First-principles data

When NpO3F2 (space group C2/m) is calculated with HSE06 hybrid DFT, the theoretical band gap is 2.17 eV.
When Ti12In3Sb (space group Pmmm) is calculated with r2SCAN meta-GGA, the theoretical band gap is 0.00 eV.
We ran HSE06 hybrid DFT on MgVF6 (space group C2/m) and found that its theoretical band gap is 3.30 eV.
When Cs2AcBiS4 (space group P2/m) is calculated with HSE06 hybrid DFT, the theoretical band gap is 2.51 eV.
We ran HSE06 hybrid DFT on Cs2NiAuO4 (space group Fdd2) and found that its theoretical band gap is 2.45 eV.
When Tl2NiBr6 (space group Fm-3m) is calculated with HSE06 hybrid DFT, the theoretical band gap is 0.00 eV.
When K3Pr2ErTe6 (space group C2/m) is calculated with r2SCAN+rVV10 (remark: 4f levels left out), the theoretical band gap is 1.52 eV.
We ran r2SCAN meta-GGA on GdAu2Si2 (space group I4/mmm) and found that its theoretical band gap is 0.00 eV.
When LaYTeS (space group R3m) is calculated with HSE06 hybrid DFT, the theoretical band gap is 0.00 eV.
We ran HSE06 hybrid DFT on NiPtHfO6 (space group P42nm) and found that its theoretical band gap is 0.70 eV.
We ran r2SCAN+rVV10 on C14H10BrMnN2O3S (space group P-1) and found that its theoretical band gap is 2.25 eV.
We ran r2SCAN meta-GGA on La2Ni3AlGe4 (space group P-4m2) and found that its theoretical band gap is 0.00 eV.
We ran HSE06 hybrid DFT on K2MoS4 (space group Pnma) and found that its theoretical band gap is 2.09 eV.
We ran HSE06 hybrid DFT on CaU2O7 (space group R-3m) and found that its theoretical band gap is 3.34 eV.
We ran r2SCAN meta-GGA on CuMnOSe (space group P4/nmm) and found that its theoretical band gap is 0.06 eV.
When PbInTiI6 (space group P1) is calculated with HSE06 hybrid DFT, the theoretical band gap is 1.96 eV.
When YIrH6 (space group R-3m) is calculated with r2SCAN meta-GGA, the theoretical band gap is 2.36 eV.
When Cu2GeSe2S (space group Imm2) is calculated with HSE06 hybrid DFT, the theoretical band gap is 0.00 eV.
We ran r2SCAN+U on Tl4CePu3O12 (space group C2/m) and found that its theoretical band gap is 1.14 eV.
When C16H10N4O4 (space group P-1) is calculated with HSE06 hybrid DFT, the theoretical band gap is 4.09 eV.
We ran r2SCAN+rVV10 on Rb4Ce3MnS8 (space group R-3m) and found that its theoretical band gap is 0.00 eV.
We ran HSE06 hybrid DFT on Zn(H2SO4)2(HSO4)2 (space group P21/c) and found that its theoretical band gap is 7.75 eV.
When FeNi3Ge (space group C2/c) is calculated with HSE06 hybrid DFT, the theoretical band gap is 0.00 eV.
When SmFeGe2O7 (space group P21/c) is calculated with HSE06 hybrid DFT (remark: 4f levels left out), the theoretical band gap is 4.04 eV.
We ran HSE06 hybrid DFT on AgMg5O6 (space group C2/m) and found that its theoretical band gap is 2.10 eV.
We ran r2SCAN+rVV10 on Na3LiHf2Te6 (space group C2/m) and found that its theoretical band gap is 1.02 eV.
When Cu2HgSiTe2Se2 (space group Fmm2) is calculated with HSE06 hybrid DFT, the theoretical band gap is 0.73 eV.
We ran HSE06 hybrid DFT on TlBi3O4Br2 (space group Amm2) and found that its theoretical band gap is 2.34 eV.
When Gd3UO4Br4 (space group Amm2) is calculated with HSE06 hybrid DFT, the theoretical band gap is 2.13 eV.
When Na2BeGeS4 (space group I-4) is calculated with HSE06 hybrid DFT, the theoretical band gap is 4.03 eV.
We ran HSE06 hybrid DFT on SrY2Te4 (space group P2/m) and found that its theoretical band gap is 1.33 eV.
When Ba2YGeS5 (space group Cmc21) is calculated with HSE06 hybrid DFT, the theoretical band gap is 0.00 eV.